Within r2SCAN ΔSCF on r2SCAN+rVV10 geometries, a C atom (in CH4, which has no bond to the surface; bonded to 4 H) of reacted AlHMe2 (split into CH3Al (on F) and CH4 (with no bond to the surface)) on HfO2(-111) (monoclinic, fluorinated, F coverage 18.3 nm⁻²) (coverage 0.76 per nm²) (remark: not checked against measurements; the surface is metastable, as it has a lower form; other products may be lower) is found to have a core-level C 1s binding-energy shift (relative to C bonded to 3 H and Al in gaseous AlHMe2) of 1.10 eV, an initial-state part of the C 1s shift (relative to C bonded to 3 H and Al in gaseous AlHMe2) of 1.44 eV and a final-state (screening) part of the C 1s shift (relative to C bonded to 3 H and Al in gaseous AlHMe2) of -0.34 eV. Within HSE06, an O vacancy with added H and F near the interface of amorphous Al2O3 on β-Ga2O3(-201) (1.1 Å into the β-Ga2O3 from interface 1) (remark: one site in one model; shallow levels aren't counted; its depth differs with its charge) is found to have a stable charge across the gap of β-Ga2O3 of 2 e. A substitutional Sc impurity at the Si site adjacent to a C vacancy in 4H-SiC (on the hexagonal site of C and the quasi-cubic site of Si, net spin 0 μB at charge -1 and 1 μB at charge -2) was studied in DD-r2SCAN (remark: the spin is unsure; a lower electronic state was found; such values missed their lab check), where its structural relaxation energy of the q = -1 state from the atomic positions of the q = -2 state equals 0.49 eV, its Huang–Rhys factor for lattice relaxation after the charge-state change -2 → -1, evaluated in charge state -1 equals 9.9, its ħΩ (charge -1, -1/-2 configuration coordinate) equals 44 meV, its structural relaxation energy of the q = -2 state from the atomic positions of the q = -1 state equals 0.50 eV, its Huang–Rhys factor for lattice relaxation after the charge-state change -1 → -2, evaluated in charge state -2 equals 9.7 and its ħΩ (charge -2, -1/-2 configuration coordinate) equals 46 meV. Within r2SCAN+rVV10, the etch step *Ga + *NH + HF(g) + H2O(g) → *Ga-F + *NH-H + H2O(g) (HF splitting its H-F bond over Ga and NH, with H2O as the proton's relay) on NH2- and H-covered (10-10) face of GaN (one NH2 on each topmost gallium, one H on each topmost nitrogen) (0.99 nm² cell) (remark: not checked against measurements) is found to have a coadsorption energy E_coads of both reactant molecules (negative = bound) of -1.56 eV, a ΔE (separated reactants → separated products) of 1.53 eV, a ΔE_rxn (separated reactants → separated products, best site found) of 0.74 eV and an E(adsorbed products) − E(separated reactants) of 0.60 eV. Within PBEsol ΔSCF on r2SCAN+rVV10 geometries, a C atom (bonded to 3 H and C) of intact adsorbed BuPO3H2 on ZrO2(-111) (monoclinic, hydroxylated, bridging OH at 4.5 nm⁻²) (coverage 0.75 per nm²) (remark: not checked against measurements; at best metastable, as a reacted form is lower) is found to have a core-level C 1s binding-energy shift (relative to C bonded to 3 H and C in gaseous BuPO3H2) of -0.56 eV. A Si atom (bonded to 1 H at 1.53 Å, 1 O at 1.64 Å and 2 Si at 2.35 to 2.38 Å; 2.2 Å from the defect's centre; 1.0 Å into the Si from the interface) at a regular Si-Si bond with added F (charge 0; spin moment 1 μB; 0.9 Å into the Si from the interface) in a stack of Si(001)–Si4O5N2 interface was studied in r2SCAN ΔSCF on HSE06 geometries (remark: atoms' shifts narrowly missed their lab check; one small model of the interface; the mean of any spin-split line; a bond of the stack has broken; the frozen core made Si's shifts 12% too large in test molecules), where its ΔBE (Si 2p, same atom, with defect minus without) equals -0.18 eV. An In atom (neighbours O at 2.05, 2.10, 2.14 and 2.35 Å; H at 1.80 Å; nearest metal Ga at 3.15 Å; 1.8 Å from the defect) at interstitial H (charge -1; as H on metal; nearest metals In at 1.8 Å, In at 2.0 Å, Ga at 3.1 Å, Ga at 3.5 Å and Ga at 3.7 Å) in amorphous ternary oxide containing indium and gallium in a mole ratio of 1 to 1 was studied in r²SCAN (remark: such values missed their lab check, which had only other elements; a learned potential made the glass; usually not the lowest form at this charge), where its C_Q(¹¹⁵In) equals 183 MHz and its ηQ equals 0.45. A substitutional Si impurity at the S site in rock-salt PbS was studied in r2SCAN+rVV10 with HSE06 band edges (remark: this method missed its lab check on levels), where its E_ZPL (electron capture, initial charge -1) equals 0.65 eV, its lattice relaxation energy for electron capture by the -1 charge state equals 0.18 eV, its average phonon energy for electron capture in charge state -1 equals 15 meV, its lower-bound estimate of the Huang–Rhys parameter S for electron trapping in charge state -1 equals 11.8, its classical CC-diagram barrier to nonradiative electron trapping by a defect of charge -1 equals 0.30 eV and its photoluminescence linewidth at 300 K for recombination of a conduction-band electron with the defect in charge state -1 equals 0.23 eV.